Computed values

According to DFT (r2SCAN), PdCu3Ga8 (Pm-3m) has a plasma frequency of 7.21 eV, a rms Fermi velocity of 10.3 ×10⁵ m/s and a resistivity times mean free path of 10.2 ×10⁻¹⁶ Ω m².
At the DFT (r2SCAN) level, La2MgRuC (P4/mmm) shows a formation energy of -0.23 eV/atom.
According to r2SCAN+rVV10, C26H26BrN3O3 (P1) has a formation energy of -0.10 eV/atom.
At the DFT (r2SCAN) level, Sm2Co17H3 (R-3m) shows a density of 8.85 g/cm³.
At the r2SCAN+U level, V5O12 (C2) shows a mean electron effective mass of 5.90 m_e.
At the DFT (r2SCAN) level, Cu3SnP7 (P21/m) shows an electron mass (along b) of 0.22 m_e, an electron mass (at 14° from c) of 0.26 m_e and an electron mass (at 14° from the normal to the bc plane) of 1.2 m_e.
At the DFT (r2SCAN) level, Ra2MgF6 (I4/mmm) shows an electron density of states mass of 0.42 m_e, an effective density of conduction states at 300 K of 6.9e+18 per cm³, a distance to the next conduction band of 0.71 eV, a hole mass of 4.4 m_e, a hole density of states mass of 18 m_e and an effective density of valence states at 300 K of 2e+21 per cm³.
At the r2SCAN+rVV10 level, PHSF2 (P2_1/c) shows an energy above hull of 15 meV/atom, a cohesive energy of 3.61 eV/atom and a density of 2.15 g/cm³.